r²SCAN predicts that a freestanding 0.74-nm-diameter nanowire oriented along the [10-10] direction of trigonal Al₃Cu₂ (P-3m1) (21 atoms/cell, cell formula Al₁₃Cu₈, 300 K, I ∥ wire axis) (remark: not checked against measurements; partly reconstructed from the ideal cut) has a ballistic Landauer conductance at μ − E_F = -0.2 eV of 2.75 G₀, a ballistic Landauer conductance at μ − E_F = -0.1 eV of 3.02 G₀, a ballistic Landauer conductance at μ − E_F = +0.1 eV of 2.23 G₀ and a ballistic Landauer conductance at μ − E_F = +0.2 eV of 2.25 G₀. r²SCAN predicts that a freestanding 0.59-nm-diameter nanowire oriented along the [10-10] direction of hexagonal titanium (Ti) (P6₃/mmc) (longitudinal transport at 300 K, 8 atoms per period) (remark: not checked against measurements; partly reconstructed from the ideal cut; magnetic here, unlike the bulk, perhaps spuriously; a lower magnetic state may have been missed) has a ballistic Landauer conductance at μ − E_F = -0.2 eV of 0.751 G₀, a ballistic Landauer conductance at μ − E_F = -0.1 eV of 0.988 G₀, a ballistic Landauer conductance at μ − E_F = +0.1 eV of 0.872 G₀ and a ballistic Landauer conductance at μ − E_F = +0.2 eV of 0.651 G₀. r²SCAN gives a freestanding 0.92-nm-diameter nanowire oriented along the [100] direction of orthorhombic hafnium disilicide (HfSi₂) (Cmcm) (15 atoms/cell, cell formula Hf₅Si₁₀, 300 K, I ∥ wire axis) (remark: not checked against measurements; partly reconstructed from the ideal cut; magnetic here, unlike the bulk, perhaps spuriously; its moments gain little, and may vanish with more k-points) a ballistic conductance of 2.02 G₀, an area-specific ballistic conductance G_bal/A of 0.237 ×10¹⁵ S/m², a specific ballistic conductance (G/A) divided by its bulk value of 0.647, a conductivity ratio σ/σ_bulk assuming equal, constant relaxation times of 0.388 and a ratio of majority-spin to total ballistic conductance of 46 %. RPBE on rescaled r2SCAN geometries gives a freestanding 1.27-nm-diameter nanowire oriented along the [110] direction of cubic tantalum carbide (TaC) (Fm-3m) (36 atoms/cell, cell formula Ta₁₈C₁₈, 300 K, I ∥ wire axis) (remark: not checked against measurements; functionals differ widely on its moments; its moments gain little, and may vanish with more k-points; another spin state competes) a ballistic Landauer conductance at μ − E_F = -0.2 eV of 7.80 G₀, a ballistic Landauer conductance at μ − E_F = -0.1 eV of 8.49 G₀, a ballistic Landauer conductance at μ − E_F = +0.1 eV of 5.85 G₀ and a ballistic Landauer conductance at μ − E_F = +0.2 eV of 6.68 G₀. PBEsol on rescaled r2SCAN geometries gives a free-standing 0.94 nm diameter [100] nanowire of Cu3Al (Pmmn) (with the a axis shorter than b, 24 atoms per repeat, as Al6Cu18, 300 K, current along the wire) (remark: not checked against measurements) a ballistic Landauer conductance at μ − E_F = -0.2 eV of 6.96 G₀, a ballistic Landauer conductance at μ − E_F = -0.1 eV of 8.67 G₀, a ballistic Landauer conductance at μ − E_F = +0.1 eV of 8.30 G₀ and a ballistic Landauer conductance at μ − E_F = +0.2 eV of 8.53 G₀. r²SCAN predicts that a freestanding 0.45-nm-diameter nanowire oriented along the [100] direction of orthorhombic titanium disilicide (TiSi₂) (Cmcm) (4 atoms/cell, cell formula TiSi₃, 300 K, I ∥ wire axis) (remark: not checked against measurements; partly reconstructed from the ideal cut; magnetic here, unlike the bulk, perhaps spuriously) has a ballistic conductance of 1.50 G₀, an area-specific ballistic conductance G_bal/A of 0.722 ×10¹⁵ S/m², a specific ballistic conductance (G/A) divided by its bulk value of 1.99, a conductivity ratio σ/σ_bulk assuming equal, constant relaxation times of 1.93 and a ratio of majority-spin to total ballistic conductance of 99 %. PBEsol + non-self-consistent spin-orbit coupling on rescaled r2SCAN geometries predicts that a freestanding 0.8-nm-diameter nanowire oriented along the [100] direction of tetragonal ditungsten nitride (W₂N) (I4₁/amd) (18 atoms/cell, cell formula W₁₂N₆, 300 K, I ∥ wire axis) (remark: not checked against measurements; partly reconstructed from the ideal cut) has a ballistic Landauer conductance at μ − E_F = -0.2 eV of 5.25 G₀, a ballistic Landauer conductance at μ − E_F = -0.1 eV of 5.50 G₀, a ballistic Landauer conductance at μ − E_F = +0.1 eV of 4.70 G₀ and a ballistic Landauer conductance at μ − E_F = +0.2 eV of 3.90 G₀. PBEsol + non-self-consistent spin-orbit coupling on rescaled r2SCAN geometries gives a freestanding 0.56-nm-diameter nanowire oriented along the [10-10] direction of hexagonal IrAl₃ (P6₃/mmc) (12 atoms/cell, cell formula Al₉Ir₃, 300 K, I ∥ wire axis) (remark: not checked against measurements; partly reconstructed from the ideal cut) a ballistic Landauer conductance at μ − E_F = -0.2 eV of 1.00 G₀, a ballistic Landauer conductance at μ − E_F = -0.1 eV of 0.941 G₀, a ballistic Landauer conductance at μ − E_F = +0.1 eV of 0.882 G₀ and a ballistic Landauer conductance at μ − E_F = +0.2 eV of 0.524 G₀. RPBE on rescaled r2SCAN geometries gives a freestanding 0.45-nm-diameter nanowire oriented along the [10-10] direction of hexagonal tantalum disilicide (TaSi₂) (P6₂22) (9 atoms/cell, cell formula Ta₃Si₆, 300 K, I ∥ wire axis) (remark: not checked against measurements; partly reconstructed from the ideal cut) a ballistic conductance of 2.00 G₀, an area-specific ballistic conductance G_bal/A of 0.967 ×10¹⁵ S/m², a specific ballistic conductance (G/A) divided by its bulk value of 2.74 and a conductivity ratio σ/σ_bulk assuming equal, constant relaxation times of 3.31. r²SCAN gives a freestanding 0.77-nm-diameter nanowire oriented along the [111] direction of cubic triniobium aluminide (Nb₃Al) (Pm-3n) (24 atoms/cell, cell formula Al₆Nb₁₈, 300 K, I ∥ wire axis) (remark: not checked against measurements; magnetic here, unlike the bulk, perhaps spuriously; functionals differ widely on its moments) a ballistic conductance of 2.55 G₀, an area-specific ballistic conductance G_bal/A of 0.421 ×10¹⁵ S/m², a specific ballistic conductance (G/A) divided by its bulk value of 0.411, a conductivity ratio σ/σ_bulk assuming equal, constant relaxation times of 0.528 and a ratio of majority-spin to total ballistic conductance of 20 %. RPBE on rescaled r2SCAN geometries predicts that a freestanding 1.05-nm-diameter nanowire oriented along the [100] direction of tetragonal HfAl₃ (I4/mmm) (Al3Ti-type (D022), 20 atoms per axial period, composition Al₁₅Hf₅, 300 K, transport along the wire) (remark: not checked against measurements; partly reconstructed from the ideal cut) has a ballistic Landauer conductance at μ − E_F = -0.2 eV of 6.48 G₀, a ballistic Landauer conductance at μ − E_F = -0.1 eV of 6.41 G₀, a ballistic Landauer conductance at μ − E_F = +0.1 eV of 6.62 G₀ and a ballistic Landauer conductance at μ − E_F = +0.2 eV of 6.78 G₀. GGA-PBEsol predicts that a freestanding 0.47-nm-diameter nanowire oriented along the [111] direction of cubic cobalt (Co) (Fm-3m) (longitudinal transport at 300 K, 10 atoms per period) (remark: not checked against measurements; partly reconstructed from the ideal cut; a lower magnetic state may have been missed) has a ballistic Landauer conductance at μ − E_F = -0.2 eV of 2.31 G₀, a ballistic Landauer conductance at μ − E_F = -0.1 eV of 2.32 G₀, a ballistic Landauer conductance at μ − E_F = +0.1 eV of 2.85 G₀ and a ballistic Landauer conductance at μ − E_F = +0.2 eV of 2.70 G₀.